[harmonic transition-state theory on r²SCAN+rVV10//rev-vdW-DF2] decomposition of Al(CH3)2Cl* to Al(CH3)2* + Cl* over aluminum-terminated RuAl(100) with preadsorbed fluorine (13.0 atoms/nm²), cell cross-section 1.07 nm^2 (remark: the same calculation in rev-vdW-DF2 missed its lab check on clean surfaces' barriers; the surface itself rearranges; the layer rearranges into a higher form than its reference, and a lower one may exist; an adsorbed state may be short-lived; may be too fast, as any rise to the separated fragments isn't counted): log₁₀ of the forward rate constant kf (s⁻¹) at 200 °C = 7.3, log₁₀ of the forward rate constant kf (s⁻¹) at 300 °C = 8.2, log₁₀ of the forward rate constant kf (s⁻¹) at 400 °C = 8.8
[harmonic transition-state theory on rev-vdW-DF2] reaction Ru(C2H5)Cp(CO)2* → Ru(C2H5)Cp(CO)* + CO* on Ru(10-15) precovered with 1.8 (Cp) per nm², cell cross-section 1.69 nm^2 (remark: this method missed its lab check on clean surfaces' barriers; may be too fast, as any rise to the separated fragments isn't counted): log₁₀ of the forward rate constant kf (s⁻¹) at 200 °C = 12.4, log₁₀ of the forward rate constant kf (s⁻¹) at 300 °C = 12.4, log₁₀ of the forward rate constant kf (s⁻¹) at 400 °C = 12.5, log10 of the unblocked reaction probability per gas-surface encounter at 300 °C (no blocking by the layer) = 0.0
[harmonic transition-state theory on optB88-vdW//rev-vdW-DF2] reaction MoH2(EtCp)2* → MoH(EtCp)2* + H* on Mo(110) precovered with 9.1 NH per nm², cell cross-section 1.75 nm^2 (remark: the same calculation in rev-vdW-DF2 missed its lab check on clean surfaces' barriers; the layer rearranges into a higher form than its reference, and a lower one may exist; an adsorbate's ring lies on the surface, and has nearly left its metal; the layer has a lower arrangement that the search missed; the barrier may be far too high, as the path may not begin at the reactant's lowest pose; may be too fast, as any rise to the separated fragments isn't counted): log₁₀ of the forward rate constant kf (s⁻¹) at 200 °C = 8.8, log₁₀ of the forward rate constant kf (s⁻¹) at 300 °C = 9.5, log₁₀ of the forward rate constant kf (s⁻¹) at 400 °C = 10.1
[harmonic transition-state theory on rev-vdW-DF2] the reaction Ni(CH2CHCH2)(Cp)* + H* → Ni(Cp)* + CH3CHCH2* on Ni-terminated δ-Ni2Si(100) (axes b < a < c) precovered with 7.6 H per nm², 1.05 nm² cell (remark: this method missed its lab check on clean surfaces' barriers; the layer rearranges into a higher form than its reference, and a lower one may exist; an adsorbate's ring lies on the surface, and has nearly left its metal; the barrier may be too low, as DFT didn't follow the whole path; DFT didn't follow the whole path; may be too fast, as any rise to the separated fragments isn't counted): log10 of the forward rate coefficient in s⁻¹ per surface site at 200 °C, for unit coverages of the reactants = 4.9, log10 of the forward rate coefficient in s⁻¹ per surface site at 300 °C, for unit coverages of the reactants = 6.3, log10 of the forward rate coefficient in s⁻¹ per surface site at 400 °C, for unit coverages of the reactants = 7.3
[harmonic transition-state theory on optB88-vdW//rev-vdW-DF2] surface reaction CHCH(CH)O_ads → CHCHO_ads + CH_ads over Ir(100) (remark: the same calculation in rev-vdW-DF2 missed its lab check on barriers): log₁₀ of the forward rate constant kf (s⁻¹) at 200 °C = 8.4, log₁₀ of the forward rate constant kf (s⁻¹) at 300 °C = 9.3, log₁₀ of the forward rate constant kf (s⁻¹) at 400 °C = 10.0, log10 kb (s⁻¹ per site, unit coverages) at 300 °C = -2.1
[harmonic transition-state theory on r²SCAN+rVV10//rev-vdW-DF2] the reaction CH2CCHC* → CHCCHC* + H* on Rh(100) (remark: the same calculation in rev-vdW-DF2 missed its lab check on barriers): log₁₀ of the forward rate constant kf (s⁻¹) at 200 °C = 11.3, log₁₀ of the forward rate constant kf (s⁻¹) at 300 °C = 11.6, log₁₀ of the forward rate constant kf (s⁻¹) at 400 °C = 11.8, log10 kb (s⁻¹ per site, unit coverages) at 300 °C = 6.6
[harmonic transition-state theory on rev-vdW-DF2] reaction cyclo[C(CH2CH3)(SiI3)CHCHCHCH]* → cyclo[C(CH2CH3)(SiI2)CHCHCHCH]* + I* on Ni/Si-terminated NiSi(010) (axes b < a < c) (remark: this method missed its lab check on barriers; the surface itself rearranges; further bonds break past the saddle): log₁₀ of the forward rate constant kf (s⁻¹) at 200 °C = 8.4, log₁₀ of the forward rate constant kf (s⁻¹) at 300 °C = 9.4, log₁₀ of the forward rate constant kf (s⁻¹) at 400 °C = 10.0, log10 kb (s⁻¹ per site, unit coverages) at 300 °C = -8.7, common logarithm of the reaction probability per molecule striking the surface from the gas at 300 °C = 0.0
[harmonic transition-state theory on r²SCAN+rVV10//rev-vdW-DF2] the reaction Al(C2H5)3Cl* → Al(C2H5)3* + Cl* on Al/Cu-terminated η2-CuAl(001) (axes b < c < a) (remark: the same calculation in rev-vdW-DF2 missed its lab check on barriers; only an estimate, as no saddle converged): log₁₀ of the forward rate constant kf (s⁻¹) at 200 °C = 4.1, log₁₀ of the forward rate constant kf (s⁻¹) at 300 °C = 5.7, log₁₀ of the forward rate constant kf (s⁻¹) at 400 °C = 6.8, log10 kb (s⁻¹ per site, unit coverages) at 300 °C = 3.5
[harmonic transition-state theory on RPBE//rev-vdW-DF2] the reaction SiCl3I* → SiCl2I* + Cl* on Mo/Si-terminated tetragonal MoSi2(110) (remark: the barrier may be too low, as DFT didn't follow the whole path): log₁₀ of the forward rate constant kf (s⁻¹) at 200 °C = 9.2, log₁₀ of the forward rate constant kf (s⁻¹) at 300 °C = 9.8, log₁₀ of the forward rate constant kf (s⁻¹) at 400 °C = 10.2, log10 kb (s⁻¹ per site, unit coverages) at 300 °C = 3.7, common logarithm of the reaction probability per molecule striking the surface from the gas at 300 °C = -0.8
[harmonic transition-state theory on r²SCAN+rVV10//rev-vdW-DF2] the reaction Ni(CO)4* → Ni(CO)3* + CO* on Al/Ni-terminated NiAl(110) precovered with 4.3 CO per nm², 0.94 nm² cell (remark: the same calculation in rev-vdW-DF2 missed its lab check on clean surfaces' barriers; an adsorbed state may be short-lived; it may split as it lands; may be too fast, as any rise to the separated fragments isn't counted): log₁₀ of the forward rate constant kf (s⁻¹) at 200 °C = 12.4, log₁₀ of the forward rate constant kf (s⁻¹) at 300 °C = 12.4, log₁₀ of the forward rate constant kf (s⁻¹) at 400 °C = 12.3
[harmonic transition-state theory on r²SCAN+rVV10//rev-vdW-DF2] decomposition of SiCl4* to SiCl3* + Cl* over silicon-terminated TaSi2(10-12) with preadsorbed bromine (6.5 atoms/nm²), cell cross-section 1.53 nm^2 (remark: the same calculation in rev-vdW-DF2 missed its lab check on clean surfaces' barriers; the barrier may be too high, as the path starts above the reactants' lowest state; the layer rearranges into a higher form than its reference, and a lower one may exist; DFT didn't follow the whole path; may be too fast, as any rise to the separated fragments isn't counted): log₁₀ of the forward rate constant kf (s⁻¹) at 200 °C = -15.0, log₁₀ of the forward rate constant kf (s⁻¹) at 300 °C = -10.3, log₁₀ of the forward rate constant kf (s⁻¹) at 400 °C = -7.0, log10 of the unblocked reaction probability per gas-surface encounter at 300 °C (no blocking by the layer) = -23.0
[harmonic transition-state theory on rev-vdW-DF2] the reaction SiH4* → SiH3* + H* on Si-terminated Mo3Si(110) precovered with 17.7 Si per nm², 1.35 nm² cell (remark: this method missed its lab check on clean surfaces' barriers; the saddle has no imaginary mode on a rigid slab; the search may have missed a lower arrangement of the layer): log₁₀ of the forward rate constant kf (s⁻¹) at 200 °C = 3.6, log₁₀ of the forward rate constant kf (s⁻¹) at 300 °C = 4.8, log₁₀ of the forward rate constant kf (s⁻¹) at 400 °C = 5.7, common logarithm of the reaction probability per molecule striking the surface from the gas at 300 °C = -6.2
[harmonic transition-state theory on rev-vdW-DF2] bond scission in Co(CH2CHCH2)(CO)3* to give Co(CO)3* and CH2CHCH2* on Si-terminated CoSi2(111) with a pre-existing H adlayer of 8.1 atoms per nm², cell cross-section 1.49 nm^2 (remark: this method missed its lab check on clean surfaces' barriers; the layer has a lower arrangement that the search missed; a lower path may have been missed; may be too fast, as any rise to the separated fragments isn't counted): log₁₀ of the forward rate constant kf (s⁻¹) at 200 °C = 8.5, log₁₀ of the forward rate constant kf (s⁻¹) at 300 °C = 9.5, log₁₀ of the forward rate constant kf (s⁻¹) at 400 °C = 10.2
[harmonic transition-state theory on r²SCAN+rVV10//rev-vdW-DF2] reaction TiF4* → TiF3* + F* on Al-terminated γ-TiAl(110) precovered with 8.8 H per nm², cell cross-section 1.37 nm^2 (remark: the same calculation in rev-vdW-DF2 missed its lab check on clean surfaces' barriers; the slab's lower magnetic state isn't used; may be too fast, as any rise to the separated fragments isn't counted): log₁₀ of the forward rate constant kf (s⁻¹) at 200 °C = -0.7, log₁₀ of the forward rate constant kf (s⁻¹) at 300 °C = 1.8, log₁₀ of the forward rate constant kf (s⁻¹) at 400 °C = 3.5, log10 of the unblocked reaction probability per gas-surface encounter at 300 °C (no blocking by the layer) = 0.0
[harmonic transition-state theory on r²SCAN+rVV10//rev-vdW-DF2] reaction Zr(cyclo[CCHCHCHCH])(Cp)* → Zr(Cp)* + cyclo[CCHCHCHCH]* on Al-terminated D023-ZrAl3(110) (remark: the same calculation in rev-vdW-DF2 missed its lab check on barriers; an adsorbate's ring lies on the surface, and has nearly left its metal): log₁₀ of the forward rate constant kf (s⁻¹) at 200 °C = 2.8, log₁₀ of the forward rate constant kf (s⁻¹) at 300 °C = 4.6, log₁₀ of the forward rate constant kf (s⁻¹) at 400 °C = 5.9
[harmonic transition-state theory on optB88-vdW//rev-vdW-DF2] dissociation of SiHBr* into SiH* and Br* on the Si-terminated HfSi(210) surface (lattice parameters b < c < a) (remark: the same calculation in rev-vdW-DF2 missed its lab check on barriers): log₁₀ of the forward rate constant kf (s⁻¹) at 200 °C = 12.7, log₁₀ of the forward rate constant kf (s⁻¹) at 300 °C = 12.7, log₁₀ of the forward rate constant kf (s⁻¹) at 400 °C = 12.7, log10 kb (s⁻¹ per site, unit coverages) at 300 °C = 10.8
[harmonic transition-state theory on rev-vdW-DF2] SiH4* dissociation to SiH3* and H* on the Co/Si-terminated CoSi(100) surface at a preadsorbed CO coverage of 3.4 nm⁻², cell cross-section 1.17 nm^2 (remark: this method missed its lab check on clean surfaces' barriers; it may split as it lands): log₁₀ of the forward rate constant kf (s⁻¹) at 200 °C = 11.6, log₁₀ of the forward rate constant kf (s⁻¹) at 300 °C = 11.9, log₁₀ of the forward rate constant kf (s⁻¹) at 400 °C = 12.2